{"formula": "Rb2CdZn2O4", "sg": "C2/m, monoclinic", "case": "(110) facet, 6.5 Å film", "xc": "r²SCAN", "ionization potential [eV]": 4.1}
{"formula": "Sc3Pd2Al2Ga2", "sg": "Pm, monoclinic", "xc": "r²SCAN", "remark": "doubtful: the cell and its end members may not have kept one structure", "energy of mixing from Sc3Pd2Ga4 and Sc3Pd2Al4 in the P-6 structure [meV/atom]": -32.98}
{"formula": "ordered Cd0.4Hg0.6S0.2Te0.8", "sg": "Cm, monoclinic", "xc": "PBEsol", "bulk modulus [GPa]": 44}
{"formula": "Ga2Se2Te", "sg": "I41md", "case": "As substituting for Se, 1 in 12", "xc": "HSE06", "computed widest gap near the Fermi level [eV]": 1.964, "computed gap between filled and empty levels [eV]": 0.000}